When a neutral interstitial hydrogen atom (H$_\text{i}$) in Al$_2$PAs (P3m1) (48-atom cell, μ$_i$ = μ$_i$(pure element)) is calculated with DFT-PBEsol, the formation energy is 1.82 eV.
We ran MACE-MPA-0 (machine-learned potential) on neutral antisite arsenic on the antimony sublattice (As$_\text{Sb}$) (site 1 of 3) in In$_5$GaAs$_3$Sb$_3$ (Pm) (24-atom cell, μ$_i$ = μ$_i$(pure element)) and found that its formation energy is -0.24 eV.
When a neutral vacant vanadium site (Va$_\text{V}$) (next to 6 S) in V$_2$S$_2$SeTe (P3m1) (36-atom cell, μ$_i$ = μ$_i$(pure element)) is calculated with r2SCAN+rVV10 (remark: doubtful: it includes the strain energy of another functional's geometry), the formation energy is 5.04 eV.
When neutral antisite titanium on the silicon sublattice (Ti$_\text{Si}$) in titanium orthosilicate (TiSiO$_4$) (Cmmm) (24-atom cell, μ$_i$ = μ$_i$(pure element)) is calculated with DFT-PBE (remark: doubtful: it includes the strain energy of another functional's geometry), the formation energy is -0.85 eV.